Computed values

r2SCAN run on amorphous In-Ga oxide (In:Ga = 1:1), O atom (bonded to 1 In and 2 Ga; 3.96 Å from the defect) at an O vacancy holding one H (charge -1; as H on metal; the missing O was bonded to 4 In; nearest metals In at 2.1 Å, In at 2.3 Å, In at 2.3 Å, In at 2.6 Å and Ga at 3.1 Å) (remark: not checked against measurements; a learned potential made the glass; it may ionize in a larger cell; metals trap two of the electrons, and in HSE06 such forms are almost never as stable as charge +1; without the cell's charged background, about 0.2 eV higher per unit of positive charge; with the core hole its sign may differ) finished: initial-state oxygen 1s core-electron binding energy minus its mean value in the film without defects = 0.43 eV, initial-state oxygen 1s core-electron binding energy minus that of the same atom without the defect = 0.10 eV
r2SCAN run on amorphous InGaZnO4 generated with a cooling rate of 270 K/ps, O atom (bonded to 1 In, 1 Ga and 1 Zn; 3.12 Å from the defect) at an O vacancy (charge +2; the missing O was bonded to 1 In, 1 Ga and 1 Zn; nearest metals In at 2.6 Å, Zn at 2.7 Å, Zn at 2.8 Å, Ga at 2.9 Å and In at 3.1 Å) (remark: not checked against measurements; a learned potential made the glass; includes a lasting rearrangement of the glass; without the cell's charged background, about 0.2 eV higher per unit of positive charge; with the core hole its sign may differ) finished: initial-state oxygen 1s core-electron binding energy minus its mean value in the film without defects = 0.21 eV, initial-state oxygen 1s core-electron binding energy minus that of the same atom without the defect = 0.21 eV
r2SCAN run on amorphous In-Ga-Zn oxide (In:Ga:Zn = 3:2:1), O atom (bonded to 1 In, 1 Ga and 1 Zn; 2.85 Å from the defect) at an O vacancy holding two H (charge +2; as one H on metal and a hydroxyl; the missing O was bonded to 2 In, 1 Ga and 1 Zn; nearest metals Ga at 1.9 Å, Zn at 2.4 Å, In at 2.7 Å, In at 3.0 Å and In at 3.7 Å) (remark: not checked against measurements; a learned potential made the glass; without the cell's charged background, about 0.2 eV higher per unit of positive charge; with the core hole its sign may differ) finished: initial-state oxygen 1s core-electron binding energy minus its mean value in the film without defects = -0.06 eV, initial-state oxygen 1s core-electron binding energy minus that of the same atom without the defect = 0.06 eV
r2SCAN run on amorphous indium zinc oxide with an atomic In:Zn ratio of 1:5, O atom (bonded to 3 In; 3.13 Å from the defect) at interstitial H (charge -1; as a hydroxyl; nearest metals Zn at 2.4 Å, Zn at 2.5 Å, In at 2.6 Å, Zn at 2.7 Å and In at 2.9 Å) (remark: not checked against measurements; a learned potential made the glass; it may ionize in a larger cell; metals trap two of the electrons, and in HSE06 such forms are almost never as stable as charge +1; without the cell's charged background, about 0.2 eV higher per unit of positive charge; with the core hole its sign may differ) finished: initial-state oxygen 1s core-electron binding energy minus its mean value in the film without defects = 0.23 eV, initial-state oxygen 1s core-electron binding energy minus that of the same atom without the defect = -0.09 eV
r2SCAN run on non-crystalline In–Ga–Zn oxide with [In]:[Ga]:[Zn] = 2:1:1, O atom (neighbours Ga at 1.91 Å (which has 5 O), In at 2.08 Å (4 O), In at 2.25 Å (6 O), In at 2.43 Å (5 O); 3.39 Å from the defect) at an O vacancy holding one H (charge +1; as H on metal; the missing O was bonded to 3 In and 1 Zn; nearest metals In at 1.9 Å, In at 2.2 Å, In at 2.3 Å, Ga at 3.5 Å and Zn at 3.5 Å) (remark: not checked against measurements; a learned potential made the glass; includes a lasting rearrangement of the glass; without the cell's charged background, about 0.2 eV higher per unit of positive charge; with the core hole its sign may differ) finished: initial-state oxygen 1s core-electron binding energy minus its mean value in the film without defects = 0.91 eV, initial-state oxygen 1s core-electron binding energy minus that of the same atom without the defect = 0.41 eV
r2SCAN run on non-crystalline In–Ga–Zn oxide with [In]:[Ga]:[Zn] = 1:2:1, O atom (bonded to 1 In, 2 Ga and 1 Zn; 2.81 Å from the defect) at interstitial H (charge -1; as H on metal; nearest metals Zn at 1.6 Å, In at 1.9 Å, Ga at 2.8 Å, In at 2.9 Å and In at 2.9 Å) (remark: not checked against measurements; a learned potential made the glass; usually not the lowest form at this charge; without the cell's charged background, about 0.2 eV higher per unit of positive charge; with the core hole its sign may differ) finished: initial-state oxygen 1s core-electron binding energy minus its mean value in the film without defects = -0.06 eV, initial-state oxygen 1s core-electron binding energy minus that of the same atom without the defect = -0.13 eV
r2SCAN run on non-crystalline In–Ga–Zn oxide with [In]:[Ga]:[Zn] = 1:3:6, O atom (bonded to 1 Ga and 2 Zn; 3.01 Å from the defect) at an O vacancy holding one H (charge +1; as H on metal; the missing O was bonded to 2 Ga and 1 Zn; nearest metals Ga at 1.8 Å, Zn at 2.3 Å, Ga at 2.3 Å, Zn at 3.1 Å and Ga at 3.1 Å) (remark: not checked against measurements; a learned potential made the glass; without the cell's charged background, about 0.2 eV higher per unit of positive charge; with the core hole its sign may differ) finished: initial-state oxygen 1s core-electron binding energy minus its mean value in the film without defects = -0.23 eV, initial-state oxygen 1s core-electron binding energy minus that of the same atom without the defect = -0.11 eV
r2SCAN run on non-crystalline In–Ga–Zn oxide with [In]:[Ga]:[Zn] = 3:1:2, O atom (bonded to 1 In, 1 Ga and 1 Zn; 3.70 Å from the defect) at an O vacancy holding one H (charge +1; as H on metal; the missing O was bonded to 3 In; nearest metals In at 2.1 Å, In at 2.2 Å, In at 2.6 Å, Zn at 3.3 Å and Zn at 3.5 Å) (remark: not checked against measurements; a learned potential made the glass; without the cell's charged background, about 0.2 eV higher per unit of positive charge; with the core hole its sign may differ) finished: initial-state oxygen 1s core-electron binding energy minus its mean value in the film without defects = 0.17 eV, initial-state oxygen 1s core-electron binding energy minus that of the same atom without the defect = -0.03 eV
r2SCAN run on non-crystalline In–Ga–Zn oxide with [In]:[Ga]:[Zn] = 2:1:2, O atom (bonded to 3 In and 1 Zn; 3.91 Å from the defect) at interstitial H (charge +1; as a hydroxyl; nearest metals In at 2.5 Å, Ga at 2.7 Å, In at 2.7 Å, In at 2.9 Å and Ga at 2.9 Å) (remark: not checked against measurements; a learned potential made the glass; without the cell's charged background, about 0.2 eV higher per unit of positive charge; with the core hole its sign may differ) finished: initial-state oxygen 1s core-electron binding energy minus its mean value in the film without defects = -0.28 eV, initial-state oxygen 1s core-electron binding energy minus that of the same atom without the defect = 0.14 eV
r2SCAN run on amorphous gallium zinc oxide with an atomic Ga:Zn ratio of 5:1, O atom (bonded to 2 Ga and 1 Zn; 3.86 Å from the defect) at interstitial H (charge +1; as a hydroxyl; nearest metals Ga at 2.4 Å, Ga at 2.6 Å, Ga at 2.6 Å, Ga at 2.8 Å and Ga at 3.4 Å) (remark: not checked against measurements; a learned potential made the glass; includes a lasting rearrangement of the glass; without the cell's charged background, about 0.2 eV higher per unit of positive charge; with the core hole its sign may differ) finished: initial-state oxygen 1s core-electron binding energy minus its mean value in the film without defects = -0.73 eV, initial-state oxygen 1s core-electron binding energy minus that of the same atom without the defect = 0.17 eV
r2SCAN run on amorphous indium zinc oxide with an atomic In:Zn ratio of 1:2, O atom (bonded to 1 In and 3 Zn; 3.27 Å from the defect) at an O vacancy holding one H (charge +1; as H on metal; the missing O was bonded to 2 In and 2 Zn; nearest metals Zn at 1.9 Å, In at 2.1 Å, In at 2.3 Å, Zn at 2.9 Å and Zn at 3.5 Å) (remark: not checked against measurements; a learned potential made the glass; without the cell's charged background, about 0.2 eV higher per unit of positive charge; with the core hole its sign may differ) finished: initial-state oxygen 1s core-electron binding energy minus its mean value in the film without defects = 0.18 eV, initial-state oxygen 1s core-electron binding energy minus that of the same atom without the defect = 0.09 eV
r2SCAN run on non-crystalline In–Ga–Zn oxide with [In]:[Ga]:[Zn] = 1:1:2, O atom (bonded to 2 In and 2 Zn; 3.24 Å from the defect) at interstitial H (charge +1; as a hydroxyl; nearest metals Zn at 2.3 Å, Zn at 2.5 Å, Ga at 2.5 Å, In at 2.9 Å and Ga at 3.0 Å) (remark: not checked against measurements; a learned potential made the glass; without the cell's charged background, about 0.2 eV higher per unit of positive charge; with the core hole its sign may differ) finished: initial-state oxygen 1s core-electron binding energy minus its mean value in the film without defects = 0.11 eV, initial-state oxygen 1s core-electron binding energy minus that of the same atom without the defect = 0.22 eV
r2SCAN run on amorphous In-Zn oxide (In:Zn = 1:1), O atom (bonded to 1 In and 3 Zn; 3.38 Å from the defect) at an O vacancy (charge +2; the missing O was bonded to 1 In and 3 Zn; nearest metals Zn at 2.0 Å, Zn at 2.2 Å, Zn at 2.5 Å, In at 2.6 Å and Zn at 3.4 Å) (remark: not checked against measurements; a learned potential made the glass; without the cell's charged background, about 0.2 eV higher per unit of positive charge; with the core hole its sign may differ) finished: initial-state oxygen 1s core-electron binding energy minus its mean value in the film without defects = 0.52 eV, initial-state oxygen 1s core-electron binding energy minus that of the same atom without the defect = 0.33 eV
r2SCAN run on amorphous indium gallium oxide with an atomic In:Ga ratio of 3:1, O atom (bonded to 3 In; 2.32 Å from the defect) at interstitial H (charge +1; as a hydroxyl; nearest metals In at 2.8 Å, Ga at 2.9 Å, In at 2.9 Å, In at 3.1 Å and In at 3.1 Å) (remark: not checked against measurements; a learned potential made the glass; includes a lasting rearrangement of the glass; without the cell's charged background, about 0.2 eV higher per unit of positive charge; with the core hole its sign may differ) finished: initial-state oxygen 1s core-electron binding energy minus its mean value in the film without defects = -0.17 eV, initial-state oxygen 1s core-electron binding energy minus that of the same atom without the defect = -0.24 eV
r2SCAN run on amorphous In-Ga-Zn oxide (In:Ga:Zn = 5:1:6), O atom (bonded to 3 In and 1 Zn; 3.07 Å from the defect) at interstitial H (charge -1; as H on metal; nearest metals Zn at 1.7 Å, In at 2.0 Å, In at 2.8 Å, In at 3.0 Å and Zn at 3.1 Å) (remark: not checked against measurements; a learned potential made the glass; usually not the lowest form at this charge; without the cell's charged background, about 0.2 eV higher per unit of positive charge; with the core hole its sign may differ) finished: initial-state oxygen 1s core-electron binding energy minus its mean value in the film without defects = -0.14 eV, initial-state oxygen 1s core-electron binding energy minus that of the same atom without the defect = 0.14 eV
r2SCAN run on non-crystalline In–Ga–Zn oxide with [In]:[Ga]:[Zn] = 3:1:1, O atom (bonded to 3 In; to 4 In without the defect; 2.96 Å from the defect) at an O vacancy (charge 0; the missing O was bonded to 1 In and 3 Zn; nearest metals In at 1.2 Å, Zn at 2.0 Å, Zn at 2.4 Å, Zn at 2.8 Å and Zn at 3.3 Å) (remark: not checked against measurements; a learned potential made the glass; with the core hole its sign may differ) finished: initial-state oxygen 1s core-electron binding energy minus its mean value in the film without defects = -0.10 eV, initial-state oxygen 1s core-electron binding energy minus that of the same atom without the defect = -0.46 eV
r2SCAN run on amorphous In2O3, O atom (bonded to 4 In; 3.50 Å from the defect) at interstitial H (charge +1; as a hydroxyl; nearest metals In at 2.6 Å, In at 2.7 Å, In at 2.8 Å, In at 2.9 Å and In at 3.1 Å) (remark: not checked against measurements; a learned potential made the glass; without the cell's charged background, about 0.2 eV higher per unit of positive charge; with the core hole its sign may differ) finished: initial-state oxygen 1s core-electron binding energy minus its mean value in the film without defects = -0.02 eV, initial-state oxygen 1s core-electron binding energy minus that of the same atom without the defect = 0.07 eV
r2SCAN run on non-crystalline In–Ga–Zn oxide with [In]:[Ga]:[Zn] = 2:2:1, O atom (bonded to 2 Ga and 1 Zn; 2.84 Å from the defect) at interstitial H (charge -1; as H on metal; nearest metals In at 1.9 Å, In at 2.0 Å, Ga at 2.6 Å, Ga at 3.1 Å and In at 3.1 Å) (remark: not checked against measurements; a learned potential made the glass; usually not the lowest form at this charge; without the cell's charged background, about 0.2 eV higher per unit of positive charge; with the core hole its sign may differ) finished: initial-state oxygen 1s core-electron binding energy minus its mean value in the film without defects = -0.18 eV, initial-state oxygen 1s core-electron binding energy minus that of the same atom without the defect = -0.08 eV
r2SCAN run on amorphous indium gallium oxide with an atomic In:Ga ratio of 2:1, O atom (bonded to 1 In and 2 Ga; 2.46 Å from the defect) at interstitial H (charge -1; as H on metal; nearest metals Ga at 1.5 Å, Ga at 2.6 Å, Ga at 2.9 Å, In at 2.9 Å and In at 3.3 Å) (remark: not checked against measurements; a learned potential made the glass; usually not the lowest form at this charge; includes a lasting rearrangement of the glass; without the cell's charged background, about 0.2 eV higher per unit of positive charge; with the core hole its sign may differ) finished: initial-state oxygen 1s core-electron binding energy minus its mean value in the film without defects = -0.14 eV, initial-state oxygen 1s core-electron binding energy minus that of the same atom without the defect = -0.27 eV
r2SCAN run on amorphous gallium zinc oxide with an atomic Ga:Zn ratio of 1:2, O atom (bonded to 4 Zn; 2.77 Å from the defect) at an O vacancy holding two H (charge 0; as two H on metals; the missing O was bonded to 2 Ga and 1 Zn; nearest metals Ga at 1.8 Å, Zn at 2.0 Å, Zn at 2.5 Å, Zn at 2.6 Å and Zn at 3.5 Å) (remark: not checked against measurements; a learned potential made the glass; includes a lasting rearrangement of the glass; with the core hole its sign may differ) finished: initial-state oxygen 1s core-electron binding energy minus its mean value in the film without defects = -0.03 eV, initial-state oxygen 1s core-electron binding energy minus that of the same atom without the defect = -0.12 eV
r2SCAN run on amorphous In-Zn oxide (In:Zn = 5:1), O atom (bonded to 3 In and 1 Zn; 3.83 Å from the defect) at interstitial H (charge +1; as a hydroxyl; nearest metals In at 2.6 Å, In at 2.7 Å, In at 2.9 Å, In at 3.0 Å and In at 3.2 Å) (remark: not checked against measurements; a learned potential made the glass; without the cell's charged background, about 0.2 eV higher per unit of positive charge; with the core hole its sign may differ) finished: initial-state oxygen 1s core-electron binding energy minus its mean value in the film without defects = 0.08 eV, initial-state oxygen 1s core-electron binding energy minus that of the same atom without the defect = 0.17 eV
r2SCAN run on non-crystalline In–Ga–Zn oxide with [In]:[Ga]:[Zn] = 5:1:3, O atom (bonded to 2 In and 2 Zn; 2.99 Å from the defect) at interstitial H (charge -1; as H on metal; nearest metals In at 1.8 Å, Ga at 2.0 Å, Ga at 2.6 Å, Zn at 2.8 Å and In at 3.4 Å) (remark: not checked against measurements; a learned potential made the glass; usually not the lowest form at this charge; without the cell's charged background, about 0.2 eV higher per unit of positive charge; with the core hole its sign may differ) finished: initial-state oxygen 1s core-electron binding energy minus its mean value in the film without defects = -0.10 eV, initial-state oxygen 1s core-electron binding energy minus that of the same atom without the defect = 0.09 eV
r2SCAN run on non-crystalline In–Ga–Zn oxide with [In]:[Ga]:[Zn] = 1:3:2, O atom (bonded to 1 In, 1 Ga and 1 Zn; 3.56 Å from the defect) at interstitial H (charge +1; as a hydroxyl; nearest metals Zn at 2.2 Å, Zn at 2.4 Å, Ga at 2.4 Å, Zn at 2.5 Å and Zn at 2.5 Å) (remark: not checked against measurements; a learned potential made the glass; without the cell's charged background, about 0.2 eV higher per unit of positive charge; with the core hole its sign may differ) finished: initial-state oxygen 1s core-electron binding energy minus its mean value in the film without defects = -0.20 eV, initial-state oxygen 1s core-electron binding energy minus that of the same atom without the defect = -0.02 eV
r2SCAN run on non-crystalline In–Ga–Zn oxide with [In]:[Ga]:[Zn] = 1:4:1, O atom (bonded to 1 In and 3 Ga; to 1 In and 2 Ga without the defect; 3.81 Å from the defect) at interstitial H (charge -1; as a hydroxyl; nearest metals Ga at 2.4 Å, Zn at 2.5 Å, Zn at 2.5 Å, Ga at 2.8 Å and In at 3.0 Å) (remark: not checked against measurements; a learned potential made the glass; it may ionize in a larger cell; metals trap two of the electrons, and in HSE06 such forms are almost never as stable as charge +1; without the cell's charged background, about 0.2 eV higher per unit of positive charge; with the core hole its sign may differ) finished: initial-state oxygen 1s core-electron binding energy minus its mean value in the film without defects = 0.01 eV, initial-state oxygen 1s core-electron binding energy minus that of the same atom without the defect = 0.09 eV